PBEsol ΔSCF on r2SCAN geometries gives B on C's site next to Si on C's site in 4H-SiC (space group P63mc) (4H polytype, charge -1, on the C site with 4 Si at 1.89 Å, atom: B with 4 Si at 1.89 to 1.91 Å, part of the defect) (remark: such values missed their lab check, which had only other elements) a B 1s BE shift referenced to the boron-on-silicon defect with charge -1 of -3.61 eV.
HSE06 ΔSCF on r2SCAN geometries predicts that a substitutional hafnium impurity at the silicon site next to a substitutional boron impurity at the silicon site in beta-Si$_{3}$N$_{4}$ (charge -1, atom: B with 4 N at 1.52 to 1.77 Å, part of the defect) (remark: such values missed their lab check, which had only other elements) has a B 1s BE shift referenced to the boron-on-silicon defect with charge -1 of -0.01 eV.